Compound & Case & Theory & Remark & log10[uptake rate on Si3N4 / uptake rate on SiO2] at 150 °C & log10[uptake rate on Si3N4 / uptake rate on SiO2] at 250 °C & log10[uptake rate on Si3N4 / uptake rate on SiO2] at 350 °C \\
\hline
amorphous Si3N4 surface with 4.3 NH2 and 4.3 NH groups per nm², as against an amorphous SiO2 surface with 4.1 OH groups per nm² & initial uptake of tetrakis(ethylmethylamido)hafnium with no inhibitor, precursor partial pressure 10 Pa & transition-state theory on r²SCAN+rVV10 (no better than guessing on published processes) & this method missed its lab check on sticking probabilities; first steps on ideal surfaces, not a film's selectivity; one patch of a glass that a learned potential made; the slab has a lower form; this approach missed its lab check on selectivity; uptake on SiO2 may be too high & -0.3 & -1.7 & -2.8 \\